Calculated properties

The reaction [CH3O3S]* + MoCl5 → Cl* + [CH3O3S]MoCl4* at a full inhibitor layer of methanesulfonic acid (bound by MeSO3H → CH3SO3* + ½ H2; 5.9 per nm²) on clean Mo(110) (A = 1.54 nm², P = 10 Pa) was studied in transition-state theory on r²SCAN+rVV10 (remark: not checked against measurements; each molecule is taken to wait as the bound ion; from a constrained structure, not a true saddle; includes a rearrangement of the surface; the adsorbed precursor is ionized, so this holds only at about one per cell; the product can fall back, so it assumes a further step that takes 1 s; the top may be a constrained point on the way into the layer; with estimated vibrations), where its base-10 logarithm of the per-site net rate in s⁻¹ at 250 °C, assuming no competing reactions equals -9.5, its base-10 logarithm of the per-site net rate in s⁻¹ at 400 °C, assuming no competing reactions equals -10.1 and its base-10 logarithm of the per-site net rate in s⁻¹ at 550 °C, assuming no competing reactions equals -10.8. The reaction O-H* + HfCp2Cl2 → O-Hf(C5H5)Cl2* + CpH (HfCp2Cl2 = dichlorobis(cyclopentadienyl)hafnium) at a full inhibitor layer of acetic acid (bound by AcOH + OH* → C2H3O2* + H2O; 3.4 per nm²), less one molecule per cell, on a-SiO2 (4.1 OH/nm²) (A = 1.45 nm², P = 10 Pa) was studied in transition-state theory on rev-vdW-DF2//r²SCAN+rVV10 (remark: not checked against measurements; one patch of a glass that a learned potential made; the slab has a lower form; with estimated vibrations), where its base-10 logarithm of the per-site net rate in s⁻¹ at 150 °C, assuming no competing reactions equals -13.5, its base-10 logarithm of the per-site net rate in s⁻¹ at 250 °C, assuming no competing reactions equals -11.6 and its base-10 logarithm of the per-site net rate in s⁻¹ at 350 °C, assuming no competing reactions equals -10.2. The reaction Hf(OtBu)4 → C16H35HfO4* + H* (by C-H scission; Hf(OtBu)4 = tetrakis(tert-butoxo)hafnium) at a full inhibitor layer of butylphosphonic acid (bound by BuPO3H2 → PC4H10O3* + ½ H2; 5.4 per nm²) on clean W(110) (A = 1.48 nm², P = 10 Pa) was studied in transition-state theory on rev-vdW-DF2//r²SCAN+rVV10 (remark: not checked against measurements; a surface atom is drawn up, over an unknown barrier; from a constrained structure, not a true saddle; the final products' energy is unknown; with estimated vibrations), where its base-10 logarithm of the per-site net rate in s⁻¹ at 150 °C, assuming no competing reactions equals -95.5, its base-10 logarithm of the per-site net rate in s⁻¹ at 250 °C, assuming no competing reactions equals -78.7 and its base-10 logarithm of the per-site net rate in s⁻¹ at 350 °C, assuming no competing reactions equals -67.2. Within transition-state theory on optB88-vdW//r²SCAN+rVV10, the reaction [C5H7O2]* + Ru(dmbd)(CO)3 → [C5H7O2]Ru(dmbd)(CO)2* + CO (Ru(dmbd)(CO)3 = tricarbonyl(2,3-dimethylbutadiene)ruthenium) at a full inhibitor layer of acetylacetone (enol) (bound by Hacac → C5H7O2* + ½ H2; 3.4 per nm²), less one molecule per cell, on clean TiN (100) facet (A = 1.78 nm², P = 10 Pa) (remark: not checked against measurements; from a constrained structure, not a true saddle; its electronic state is in doubt; the final products' energy is unknown; with estimated vibrations) is found to have a base-10 logarithm of the per-site net rate in s⁻¹ at 150 °C, assuming no competing reactions of -29.4, a base-10 logarithm of the per-site net rate in s⁻¹ at 250 °C, assuming no competing reactions of -24.5 and a base-10 logarithm of the per-site net rate in s⁻¹ at 350 °C, assuming no competing reactions of -21.1. Within transition-state theory on r²SCAN+rVV10, the reaction O-H* + HfI4 → O-HfI3* + HI at a full inhibitor layer of trimethoxy(propyl)silane (bound by Si(nPr)(OMe)3 + H* → SiC5H13O2* + CH4O; 2.5 per nm²) on amorphous HfO2 with 6.7 OH per nm² (1.19 nm² cell, gas at 10 Pa) (remark: not checked against measurements; an unconfirmed saddle; one patch of a glass that a learned potential made; the separated products may be too high; with estimated vibrations) is found to have a base-10 logarithm of the per-site net rate in s⁻¹ at 150 °C, assuming no competing reactions of -3.7, a base-10 logarithm of the per-site net rate in s⁻¹ at 250 °C, assuming no competing reactions of -3.4 and a base-10 logarithm of the per-site net rate in s⁻¹ at 350 °C, assuming no competing reactions of -3.1. Within transition-state theory on rev-vdW-DF2//r²SCAN+rVV10, the reaction [C4H9N]H* + Hf(NMe2)4 → [C4H9N]Hf(NMe2)3* + HNMe2 (Hf(NMe2)4 = tetrakis(dimethylamido)hafnium) at a full inhibitor layer of butylamine (bound by BuNH2 → C4H10N* + ½ H2; 2.5 per nm²) on clean Ru(0001) (A = 1.57 nm², P = 10 Pa) (remark: not checked against measurements; an unconfirmed saddle; the separated products may be too high; with estimated vibrations) is found to have a base-10 logarithm of the per-site net rate in s⁻¹ at 150 °C, assuming no competing reactions of -8.9, a base-10 logarithm of the per-site net rate in s⁻¹ at 250 °C, assuming no competing reactions of -8.5 and a base-10 logarithm of the per-site net rate in s⁻¹ at 350 °C, assuming no competing reactions of -8.1. Within transition-state theory on r²SCAN+rVV10, the reaction N-H* + Ru(EtCp)(dmpd) → N-Ru(EtCp)* + Hdmpd (Ru(EtCp)(dmpd) = (2,4-dimethylpentadienyl)(ethylcyclopentadienyl)ruthenium) on amorphous Si3N4 surface with 4.3 NH2 nm⁻² and 4.3 NH nm⁻² (A = 1.16 nm², P = 10 Pa) (remark: this method missed its lab check on sticking probabilities; crowded by its periodic images; its edge-sharing tetrahedra may be unusually reactive; one patch of a glass that a learned potential made; the product can fall back, so it assumes a further step that takes 1 s; the saddle may be that of another motion; the slab has a lower form) is found to have a base-10 logarithm of the per-site net rate in s⁻¹ at 150 °C, assuming no competing reactions of -12.9, a base-10 logarithm of the per-site net rate in s⁻¹ at 250 °C, assuming no competing reactions of -10.7, a base-10 logarithm of the per-site net rate in s⁻¹ at 350 °C, assuming no competing reactions of -8.2 and a base-10 logarithm of the per-site net rate in s⁻¹ at 450 °C, assuming no competing reactions of -6.4. The reaction Si-H* + TiBr4 → Si-TiBr3* + HBr on H-terminated Si(100)-(2×1), one H per surface dimer atom (A = 1.18 nm², P = 10 Pa) was studied in transition-state theory on rev-vdW-DF2//r²SCAN+rVV10 (remark: this method missed its lab check on sticking probabilities; with estimated vibrations), where its base-10 logarithm of the per-site net rate in s⁻¹ at 150 °C, assuming no competing reactions equals -15.6, its base-10 logarithm of the per-site net rate in s⁻¹ at 250 °C, assuming no competing reactions equals -12.8, its base-10 logarithm of the per-site net rate in s⁻¹ at 350 °C, assuming no competing reactions equals -10.8 and its base-10 logarithm of the per-site net rate in s⁻¹ at 450 °C, assuming no competing reactions equals -9.4. Within transition-state theory on optB88-vdW//r²SCAN+rVV10, the reaction O-H* + HfCl4 → O-HfCl3* + HCl on amorphous Si2N2O slab bearing NH2 (1.7 nm⁻²), OH (3.4 nm⁻²) and NH (3.4 nm⁻²) (A = 1.18 nm², P = 10 Pa) (remark: r2SCAN+rVV10 missed its lab check on sticking probabilities; includes a surface proton's move; its edge-sharing tetrahedra may be unusually reactive; one patch of a glass that a learned potential made; the adsorbed by-product has given its proton to another atom; the saddle may be that of another motion; the slab has a lower form) is found to have a base-10 logarithm of the per-site net rate in s⁻¹ at 150 °C, assuming no competing reactions of 0.9, a base-10 logarithm of the per-site net rate in s⁻¹ at 250 °C, assuming no competing reactions of 3.5, a base-10 logarithm of the per-site net rate in s⁻¹ at 350 °C, assuming no competing reactions of 4.0 and a base-10 logarithm of the per-site net rate in s⁻¹ at 450 °C, assuming no competing reactions of 4.0. The reaction O-H* + PH3 → O-PH2* + H2 on a-Al2O3 (7.2 OH/nm²) (A = 1.11 nm², P = 10 Pa) was studied in transition-state theory on r²SCAN+rVV10 (remark: this method missed its lab check on sticking probabilities; includes a surface proton's move; one patch of a glass that a learned potential made; other bonds change too; the slab has a lower form), where its base-10 logarithm of the per-site net rate in s⁻¹ at 150 °C, assuming no competing reactions equals -21.5, its base-10 logarithm of the per-site net rate in s⁻¹ at 250 °C, assuming no competing reactions equals -17.3, its base-10 logarithm of the per-site net rate in s⁻¹ at 350 °C, assuming no competing reactions equals -14.4 and its base-10 logarithm of the per-site net rate in s⁻¹ at 450 °C, assuming no competing reactions equals -12.3. The reaction O-H* + Zr(NMe2)4 → O-Zr(NMe2)3* + HNMe2 (Zr(NMe2)4 = tetrakis(dimethylamido)zirconium) at a full inhibitor layer of acetic acid (bound by AcOH + OH* → C2H3O2* + H2O; 4.5 per nm²), less one molecule per cell, on hydroxylated monoclinic ZrO2(-111), with 4.5 bridging OH per nm² (1.33 nm² cell, gas at 10 Pa) was studied in transition-state theory on HSE06-D3(BJ)//r²SCAN+rVV10 (remark: not checked against measurements; an unconfirmed saddle; with estimated vibrations), where its base-10 logarithm of the per-site net rate in s⁻¹ at 150 °C, assuming no competing reactions equals 4.2, its base-10 logarithm of the per-site net rate in s⁻¹ at 250 °C, assuming no competing reactions equals 4.1 and its base-10 logarithm of the per-site net rate in s⁻¹ at 350 °C, assuming no competing reactions equals 3.4. The reaction AlMe3 → C3H8Al* + H* (by C-H scission; AlMe3 = trimethylaluminium) at a full inhibitor layer of butanethiol (bound by BuSH → C4H9S* + ½ H2; 6.1 per nm²) on clean Cu(111) (A = 1.48 nm², P = 10 Pa) was studied in transition-state theory on rev-vdW-DF2//r²SCAN+rVV10 (remark: not checked against measurements; a structure isn't fully relaxed; from a constrained structure, not a true saddle; includes a rearrangement of the surface; the final products' energy is unknown; the inhibitors move aside, over an unknown barrier; with estimated vibrations), where its base-10 logarithm of the per-site net rate in s⁻¹ at 150 °C, assuming no competing reactions equals -35.5, its base-10 logarithm of the per-site net rate in s⁻¹ at 250 °C, assuming no competing reactions equals -28.8 and its base-10 logarithm of the per-site net rate in s⁻¹ at 350 °C, assuming no competing reactions equals -24.2. Within transition-state theory on HSE06-D3(BJ)//r²SCAN+rVV10, the reaction Hf(NMe2)4 → Hf(NMe2)3* + NMe2* (Hf(NMe2)4 = tetrakis(dimethylamido)hafnium) at a full inhibitor layer of acetylacetone (enol) (bound by Hacac + OH* → C5H7O2* + H2O; 2.8 per nm²) on Cu2O(100) with bridging OH at an areal density of 5.6/nm², standing in for copper's native oxide (A = 1.43 nm², P = 10 Pa) (remark: not checked against measurements; a higher saddle may lie on the way; an unconfirmed saddle; in the adsorbed product the ligand only bridges to the surface; the product can fall back, so it assumes a further step that takes 1 s; with estimated vibrations) is found to have a base-10 logarithm of the per-site net rate in s⁻¹ at 150 °C, assuming no competing reactions of -48.2, a base-10 logarithm of the per-site net rate in s⁻¹ at 250 °C, assuming no competing reactions of -42.6 and a base-10 logarithm of the per-site net rate in s⁻¹ at 350 °C, assuming no competing reactions of -38.7. Within transition-state theory on r²SCAN+rVV10, the reaction HfCl4 → HfCl3* + Cl* at a full inhibitor layer of (dimethylamino)trimethylsilane (bound by SiMe3(NMe2) → SiC5H14N* + ½ H2; 2.0 per nm²), less one molecule per cell, on clean Co(0001) (A = 1.47 nm², P = 10 Pa) (remark: not checked against measurements; from a constrained structure, not a true saddle; the product can fall back, so it assumes a further step that takes 1 s; with estimated vibrations) is found to have a base-10 logarithm of the per-site net rate in s⁻¹ at 150 °C, assuming no competing reactions of -0.9, a base-10 logarithm of the per-site net rate in s⁻¹ at 250 °C, assuming no competing reactions of -0.5 and a base-10 logarithm of the per-site net rate in s⁻¹ at 350 °C, assuming no competing reactions of -0.2.